| formula | symmetry | theory | result |
|---|---|---|---|
| Sr2Pt4BiSb3 | P-4m2 | r²SCAN | 4d-projected local density of states at the Fermi level per eV per strontium atom 0.32; 5d-projected local density of states at the Fermi level per eV per platinum atom 0.29; 6s-projected local density of states at the Fermi level per eV per bismuth atom 0.033; 6p-projected local density of states at the Fermi level per eV per bismuth atom 0.37; 5s-projected local density of states at the Fermi level per eV per antimony atom 0.055; 5p-projected local density of states at the Fermi level per eV per antimony atom 0.39 |
| PrAl2Si2 | P-3m1 | r²SCAN | 5d-projected local density of states at the Fermi level per eV per praseodymium atom 0.82; 3p-projected local density of states at the Fermi level per eV per aluminum atom 0.13; 3p-projected local density of states at the Fermi level per eV per silicon atom 0.12 |
| BaMgAgAl2 | Imm2 | r²SCAN | 5d-projected local density of states at the Fermi level per eV per barium atom 0.75; 4d-projected local density of states at the Fermi level per eV per silver atom 0.041; 3p-projected local density of states at the Fermi level per eV per aluminum atom 0.48 |
| TiNi7 | Fm-3m | r²SCAN | 3d-projected local density of states at the Fermi level per eV per titanium atom 0.34; 3d-projected local density of states at the Fermi level per eV per nickel atom 1.09 |